DFT results

We ran HSE06 on As2O3 (P-421c) and found that its mean electron mass is 0.67 electron masses.
When HgZnCuBSe4 (No. 82) (+0.5% [100] uniaxial strain) is calculated with HSE06, the mean electron mass is 0.13 electron masses.
When lithium arsenate (No. 218) is calculated with r²SCAN, the mean electron mass is 0.59 electron masses.
When Zn2Mg3STe4 (No. 160) is calculated with r²SCAN, the mean electron mass is 0.24 electron masses.
When Al2Ga4AsSb5 (No. 5) is calculated with TASK, the mean electron mass is 0.17 electron masses.
When HfSnS4 (P-3m1) is calculated with MGGAC, the mean electron mass is 0.69 electron masses.
We ran mBJ on Sr3As2O8 (No. 166) and found that its mean electron mass is 0.50 electron masses.
When C3Se8 (No. 2) is calculated with r2SCAN+D3(BJ), the mean electron mass is 1.73 electron masses.
When YGe3O6H3 (No. 160) (constrained to the ScGe3O6H3 lattice) is calculated with vdW-DF-cx, the mean electron mass is 0.81 electron masses.
We ran rev-vdW-DF2 on trigonal silver fulminate (AgNCO) (R-3) and found that its mean electron mass is 1.64 electron masses.
When SnAl4SiTe2 (No. 82) (constrained to the Al4SnSiSe2 lattice) is calculated with mBJ, the mean electron mass is 0.34 electron masses.
When germanium diselenide (No. 92) ([100], [001] shear strain component = +1.5%) is calculated with r²SCAN, the mean electron mass is 0.57 electron masses.
We ran LDA+U on CaCu2Se2 (P-3m1) (on the lattice of CaCu2S2) and found that its mean electron mass is 0.14 electron masses.
We ran PBEsol+U on NiMnSe2O8 (No. 164) (remark: not the ground state) and found that its mean electron mass is 0.39 electron masses.
When orthorhombic tungsten(VI) oxide (No. 60) (ε = +3.6% along [001], all other strain components zero) is calculated with GGA-PBEsol (remark: doubtful: the cell isn't fully relaxed), the mean electron mass is 0.35 electron masses. In the lab, unstrained WO3 (P21/c) shows an electron mass of 0.9 m_e (298 K, approximate value).
When B2S2O9 (No. 5) is calculated with HSE06+D3, the mean electron mass is 0.60 electron masses.